Simulation summary

| Crystal | System | Theory | Remark | Result |
|---|---|---|---|---|
| the reactant complex of the gas-phase reaction Mo(MeCp)(CO)(NO) + cyclo[NHSiH2NHSiH2] → MoH(cyclo[NSiH2NHSiH2])(MeCp)(CO)(NO) | singlet; second reactant: a molecular model of a silazane ring of two Si; surface modeled: silicon nitride | r2SCAN-D4//ωB97X-D3(BJ) | not checked against measurements; a structure keeps a stray imaginary mode | ΔH(298 K) relative to separated reactants -174.2 kJ/mol |
| surface step CH2CHC* + O* → CHCHC* + OH* on the (111) face of iridium | - | harmonic transition-state theory on rev-vdW-DF2 | this method missed its lab check on barriers | log10(kf/s⁻¹) at 200 °C, per site at unit coverages -0.3; log10(kf/s⁻¹) at 300 °C, per site at unit coverages 2.1; log10(kf/s⁻¹) at 400 °C, per site at unit coverages 3.7; log10 of the site-normalized backward rate constant in s⁻¹ at unit coverages, 300 °C 4.9 |
| second intermediate minimum on the reaction profile for Si–N scission by HF2⁻ in the water-solvated silicon nitride model cluster Si(NH2)2(OH)-NHSiH3 | 3 further explicit waters, etchant at 1 mol/L, associative path; at this point: adduct | ωB97M-V/SMD//B3LYP-D4 | - | Si-N WBO (bond to leaving group) 0.52; q_IAO(central Si) 1.81 e; partial charge on the leaving nitrogen from intrinsic atomic orbital analysis -0.99 e; Wiberg bond index (WBI) for the new Si-F bond 0.48 |
| rutile TiO2 with 4 interstitial H and 1 Ti vacancy in 16 formula units | lowest-energy configuration found, relaxed to zero stress, space group C2/m | r2SCAN+rVV10 | not checked against measurements | relative contribution of O orbitals to the VB edge 0.96; Ti weight at the conduction band minimum (CBM) 0.96 |